DFT results

According to DFT (r2SCAN), AlCr3VS8 in R3m has a mean net atomic charge of Al from Bader analysis of 2.34 e, a mean net atomic charge of Cr from Bader analysis of 1.40 e, a mean net atomic charge of V from Bader analysis of 1.61 e and a mean net atomic charge of S from Bader analysis of -1.02 e.

At the DFT (r2SCAN) level, Ni5CaSi2 in Immm shows a mean net atomic charge of Ca from Bader analysis of 1.36 e, a mean net atomic charge of Ni from Bader analysis of -0.39 e and a mean net atomic charge of Si from Bader analysis of 0.28 e.

At the r2SCAN+rVV10 level, C6H9N3S in P-1 shows a mean net atomic charge of C from Bader analysis of 0.27 e, a mean net atomic charge of H from Bader analysis of 0.15 e, a mean net atomic charge of N from Bader analysis of -1.00 e and a mean net atomic charge of S from Bader analysis of 0.02 e.

At the DFT (r2SCAN) level, InPt3Ca2Ge4 in P-4m2 shows a mean net atomic charge of Ca from Bader analysis of 1.45 e, a mean net atomic charge of Pt from Bader analysis of -1.23 e, a mean net atomic charge of In from Bader analysis of 0.45 e and a mean net atomic charge of Ge from Bader analysis of 0.09 e.

At the r2SCAN+rVV10 level, MoW2Te4Se2 in P3m1 shows a mean net atomic charge of W from Bader analysis of 0.70 e, a mean net atomic charge of Mo from Bader analysis of 1.11 e, a mean net atomic charge of Te from Bader analysis of -0.35 e and a mean net atomic charge of Se from Bader analysis of -0.57 e.

At the DFT (r2SCAN) level, Pr3Si2 in P4/mbm shows a mean net atomic charge of Pr from Bader analysis of 1.05 e and a mean net atomic charge of Si from Bader analysis of -1.57 e.

According to r2SCAN+rVV10, BiK2Cs4As in P-6m2 has a mean net atomic charge of Cs from Bader analysis of 0.61 e, a mean net atomic charge of K from Bader analysis of 0.70 e, a mean net atomic charge of Bi from Bader analysis of -1.89 e and a mean net atomic charge of As from Bader analysis of -1.95 e.

According to DFT (r2SCAN), L12-ordered Pd3Co has a mean net atomic charge of Co from Bader analysis of 0.59 e and a mean net atomic charge of Pd from Bader analysis of -0.20 e.

According to DFT (r2SCAN), Sc2Mo3Si4 in Pnma has a mean net atomic charge of Sc from Bader analysis of 1.53 e, a mean net atomic charge of Mo from Bader analysis of 0.13 e and a mean net atomic charge of Si from Bader analysis of -0.86 e.

At the DFT (r2SCAN) level, SnGa2Ag6 in C2/c shows a mean net atomic charge of Ag from Bader analysis of -0.11 e, a mean net atomic charge of Ga from Bader analysis of 0.26 e and a mean net atomic charge of Sn from Bader analysis of 0.14 e.

According to r2SCAN+rVV10, RhLiI4 in C2/m has a mean net atomic charge of Li from Bader analysis of 0.89 e, a mean net atomic charge of Rh from Bader analysis of 0.31 e and a mean net atomic charge of I from Bader analysis of -0.30 e.

According to DFT (r2SCAN), Zn3Ag2Ba in P6/mmm has a mean net atomic charge of Ba from Bader analysis of 1.19 e, a mean net atomic charge of Ag from Bader analysis of -0.47 e and a mean net atomic charge of Zn from Bader analysis of -0.09 e.

At the DFT (r2SCAN) level, Sn3Ti2Hf3 in P63/mcm shows a mean net atomic charge of Hf from Bader analysis of 1.02 e, a mean net atomic charge of Ti from Bader analysis of 0.99 e and a mean net atomic charge of Sn from Bader analysis of -1.68 e.

At the DFT (r2SCAN) level, Pt5RhNi4 in P4/mmm shows a mean net atomic charge of Ni from Bader analysis of 0.44 e, a mean net atomic charge of Rh from Bader analysis of 0.20 e and a mean net atomic charge of Pt from Bader analysis of -0.39 e.

At the DFT (r2SCAN) level, KC3O4N5 in P21/c shows a mean net atomic charge of K from Bader analysis of 0.90 e, a mean net atomic charge of C from Bader analysis of 0.74 e, a mean net atomic charge of O from Bader analysis of -0.50 e and a mean net atomic charge of N from Bader analysis of -0.23 e.

According to DFT (r2SCAN), α'-strontium orthosilicate has a mean net atomic charge of Sr from Bader analysis of 1.64 e, a mean net atomic charge of Si from Bader analysis of 3.29 e and a mean net atomic charge of O from Bader analysis of -1.64 e.

According to DFT (r2SCAN), La2Fe5Co12 in R-3m has a mean net atomic charge of La from Bader analysis of 1.42 e, a mean net atomic charge of Fe from Bader analysis of 0.10 e and a mean net atomic charge of Co from Bader analysis of -0.28 e.

At the DFT (r2SCAN) level, Hf2Cr3Ir in P63/mmc shows a mean net atomic charge of Hf from Bader analysis of 1.37 e, a mean net atomic charge of Cr from Bader analysis of -0.12 e and a mean net atomic charge of Ir from Bader analysis of -2.39 e.

At the DFT (r2SCAN) level, Mg4PtSn3 in P4/mmm shows a mean net atomic charge of Mg from Bader analysis of 1.52 e, a mean net atomic charge of Pt from Bader analysis of -2.20 e and a mean net atomic charge of Sn from Bader analysis of -1.29 e.

According to DFT (r2SCAN), InAuNi2 in Fm-3m has a mean net atomic charge of Ni from Bader analysis of 0.02 e, a mean net atomic charge of Au from Bader analysis of -0.66 e and a mean net atomic charge of In from Bader analysis of 0.62 e.

According to DFT (r2SCAN), Ti4CoN2 in Cmcm has a mean net atomic charge of Ti from Bader analysis of 1.42 e, a mean net atomic charge of Co from Bader analysis of -1.95 e and a mean net atomic charge of N from Bader analysis of -1.86 e.

At the DFT (r2SCAN) level, Zr2Zn3Sn in Fmmm shows a mean net atomic charge of Zr from Bader analysis of 1.27 e, a mean net atomic charge of Zn from Bader analysis of -0.51 e and a mean net atomic charge of Sn from Bader analysis of -1.00 e.

At the r2SCAN+U level, cubic Mn7NaO12 shows a mean net atomic charge of Na from Bader analysis of 0.89 e, a mean net atomic charge of Mn from Bader analysis of 1.89 e and a mean net atomic charge of O from Bader analysis of -1.18 e.

At the DFT (r2SCAN) level, Co2Y2B2CN in P4mm shows a mean net atomic charge of Y from Bader analysis of 1.90 e, a mean net atomic charge of Co from Bader analysis of -0.12 e, a mean net atomic charge of B from Bader analysis of 0.37 e, a mean net atomic charge of C from Bader analysis of -2.23 e and a mean net atomic charge of N from Bader analysis of -2.08 e.